First-principles data

According to r2SCAN with HSE06 band edges, the Pd_Si defect in ZrSiO4 in I4_1/amd, #141 (Δμ_i = 0 for all elements, relative to the elemental phases) (remark: not converged with the cell's size; not checked against measurements) has a formation energy with Fermi level in mid gap of 10.43 eV and a most stable charge with Fermi level in mid gap of -1 e.

According to rev-vdW-DF2 with HSE06 band edges, interstitial F in Ga7AlAs8 in F-43m (an ordered alloy, with the pure elements as reservoirs) (remark: a lower state may be missing; not checked against measurements) has a formation energy with Fermi level in mid gap of -2.77 eV and a most stable charge with Fermi level in mid gap of -1 e.